Cs$_{2}$Ce$_{2}$HfS$_{6}$ (space group C2/m)
functional: r2SCAN+rVV10 shifted to the HSE06 gap
threshold energy for direct absorption of 1 per micrometer: 2.94 eV
calculated absorption onset relative to the band gap: 0.16 eV
threshold energy for direct absorption of 10 per micrometer: 5.27 eV
absorption coefficient at 589 nm from direct transitions: 0.00 per μm
ideal solar cell efficiency for a 0.5 μm thick absorber with direct absorption only: 4.7 %

Hf$_{2}$RhIrAs$_{2}$ (space group Pm), As vacancy defect, site multiplicity 1, Wyckoff letter b, coordinates 0.62, 0.5, 0.38
functional: HSE
E(0/+) - E$_{VBM}$: 0.49 eV
E$_{CBM}$ - E(0/+): 0.07 eV

ZnAlSbTe (space group R3m)
functional: HSE06 + SOC
intrinsic Seebeck coefficient at 900 K: -318 μV K⁻¹

NiAuZn$_{2}$ (space group I4/mmm)
functional: r²SCAN
magnitude of the Au quadrupole coupling constant: 149 MHz
max. NQR freq. (Au): 74.3 MHz